Computed values

BaHf(BO3)2 in R-3, (01-12) surface by DFT (r2SCAN) -> specific surface energy 0.81 J/m2
intermetallic LaGaBi$_{2}$ in P6/mmm, #191 by r²SCAN+rVV10 -> average vacancy-set energy 1.15 eV
intermetallic Hf$_{2}$OsIr(110) slab in Fm-3m, #225 by r²SCAN+rVV10 -> work function φ 4.54 eV
Ca$_{2}$Ga$_{2}$O$_{5}$ (calcium gallium oxide) in Pbca, #61, O$_{\mathrm{i}}$ by DFT (r2SCAN) -> E$_{bind}$ (single O interstitial) -1.06 eV, relaxation volume of one O interstitial 5.4 Å³, net cell magnetic moment change ΔM for one added O atom 0.00 μB
ScZr$_{4}$N$_{5}$ (scandium zirconium nitride) in Immm, #71, (103) facet by DFT (r2SCAN) -> specific surface energy 1.97 J/m2
Zr$_{12}$Sn$_{3}$VO$_{32}$ (zirconium tin vanadium oxide) in I-42m, #121 by DFT (r2SCAN) -> V/N 11.2 Å^3/atom
BaErAgS$_{3}$ (barium erbium silver sulfide) in C2/m, #12 by DD-RSH-CAM (remark: 4f levels left out) -> computed E$_{g}$^dir − E$_{g}$ (DD-RSH-CAM) 0.06 eV
intermetallic Pb$_{5}$Bi$_{4}$ in C2/m, #12 by HSE06 with spin-orbit coupling -> HSE06 energy gap without minus with spin-orbit interaction 0.00 eV
Sr16PbY7Bi8O48 in P-1 by r²SCANh -> computed E$_{gap}$ 0.47 eV
CeRh3B in Pm-3m, (110) surface by r²SCAN+rVV10 -> work function φ 3.69 eV
intermetallic LiRh$_{31}$ in Pm-3m, #221 by DFT (r2SCAN) -> crystallographic density D$_{x}$ 12.14 g cm⁻³, E$_{compound}$ − E$_{competing}$ phases 11 meV atom⁻¹, cohesive energy of the solid 5.30 eV per atom, total DOS at the Fermi energy 1.16 per eV per atom
Mg$_{6}$TiO$_{8}$ (magnesium titanium oxide) in Fm-3m, #225 by G0W0@r²SCAN, before the exciton -> one-shot GW bandgap before subtracting the exciton binding energy 6.70 eV
Ti$_{2}$PbC (titanium lead carbide) in P6$_{3}$/mmc, #194 by DFT (r2SCAN) -> magnetic moment per atom 0.00 Bohr magnetons per atom
ZrSiO$_{4}$ in I4$_{1}$/amd, #141, Zn$_{\mathrm{i}}$ by r²SCAN, against HSE06's band edges -> defect donor level below the conduction band edge 1.33 eV, acceptor transition level relative to the valence band maximum 5.86 eV, distance of the deepest charge transition level from the closer band edge 1.35 eV
B8 AlP, S$_{\mathrm{i}}$ by DFT (r2SCAN) -> E$_{bind}$ (single S interstitial) -1.04 eV, relaxation volume of one S interstitial 26.3 Å³, net cell magnetic moment change ΔM for one added S atom 0.00 μB
intermetallic ScV$_{2}$Al$_{20}$ in Fd-3m, #227 by DFT (r2SCAN) -> spin polarization of the current (negative for minority spin) 0.00 %, smallest principal value of the plasma frequency tensor 2.61 eV, plasma frequency maximized over polarization directions 2.61 eV, resistivity scaling figure of merit ρ$_{0}$ × λ 29.9 10⁻¹⁶ Ω m², (ρλ)_min (best transport axis) 29.9 10⁻¹⁶ Ω m², highest ρλ among the transport axes 29.9 10⁻¹⁶ Ω m²
NaCl-type CrC by DFT (PBEsol) -> V/N 8.2 Å^3/atom
Ti5NbC3 in C2/m, (010) surface by the study of adsorption in HSE06+D4 (starting from r²SCAN's structures) -> H adsorption energy (HSE06+D4) -1.36 eV, N adsorption energy (HSE06+D4) -2.83 eV, HSE06-D4 adsorption energy of H relative to that of N 1.47 eV
ordered Ga$_{0.25}$Al$_{0.75}$N in Pm, #6 by the study of doping limits (r²SCAN, against HSE06's band edges) -> n-type Fermi-level pinning position below the conduction band edge -0.06 eV, p-type Fermi-level pinning energy above the valence-band maximum 0.24 eV
Bi3InTa4O16 in P2, (100) surface, against: CdTe by r²SCAN+rVV10 -> ionisation potential from a semi-local functional 5.39 eV, EA (semi-local DFT) 2.17 eV
La2SbN in P4/nmm by DFT (r2SCAN) -> V/N 27.2 Å^3/atom
Sc2N in Fd-3m, (100) surface by DFT (r2SCAN) -> specific surface energy 1.29 J/m2
MoAs$_{2}$Te$_{2}$O$_{10}$ in C2/c, #15 by r²SCAN+rVV10 -> magnetic moment per atom 0.00 Bohr magnetons per atom
Ca$_{3}$Co$_{2}$O$_{6}$ (calcium cobalt oxide) in R-3c, #167 by DFT (r2SCAN) -> shear elastic modulus 66 GPa, E 171 GPa
Fe₄TmSi₂ in Pnnm by DFT (r2SCAN) -> shear elastic modulus 77 GPa, E 196 GPa
intermetallic FeCo$_{4}$ in I4/m, #87 by DFT (r2SCAN) -> V/N 11.0 Å^3/atom
Sr$_{2}$Pt$_{4}$SbAs$_{2}$ in I-4m2, #119 by RPBE (remark: −1.24 eV on another face) -> DFT-RPBE CO adsorption energy -1.009 eV
CuMgInTe3 in C2221 by derived from a search for surface states (r²SCAN+rVV10) (remark: may differ on a face or cut of like energy) -> bulk bandgap retention at the surface with a semilocal functional 94 %
NaTa$_{3}$N$_{5}$ (sodium tantalum nitride) in Cmcm, #63, (010) facet by DFT (r2SCAN) -> work function φ 2.04 eV
Rb$_{2}$TeSe$_{4}$(22-1) slab in C2/m, #12 by r²SCAN+rVV10 -> specific surface energy 0.32 J/m2
BaZr(BO$_{3}$)$_{2}$ in R-3c, #167 by hybrid DFT (HSE06) -> magnetic moment per atom 0.00 Bohr magnetons per atom
L21 Co$_{2}$ZrSn(110) slab by DFT (r2SCAN) -> work function φ 4.12 eV